First-principles data

crystal; space group; method; result
Ag4Bi4Ca3; Immm, #71; r2SCAN+rVV10; volume 26 Å³/atom
Cl6PuRbY; P-31c, #163; r2SCAN+U; "electrons per atom (filled shells, Pu 5f) 6.0; band centre from the valence band top (filled shells, Pu 5f) -0.36 eV; electrons per atom (filled shells, Cl 3p) 5.5; band centre from the valence band top (filled shells, Cl 3p) -5.67 eV"
Cl3O7Pr3Si2; P21, #4; DFT-r2SCAN; "electrons per atom (filled shells, Pr 5d) 1.2; band centre from the valence band top (filled shells, Pr 5d) -2.43 eV; electrons per atom (filled shells, Si 3p) 0.9; band centre from the valence band top (filled shells, Si 3p) -3.91 eV; electrons per atom (filled shells, O 2p) 5.0; band centre from the valence band top (filled shells, O 2p) -2.27 eV"
Y2Ge; Cmcm; DFT-r2SCAN; "wavelength (dip in reflectance) 740 nm; reflectance (dip in reflectance) 42 %"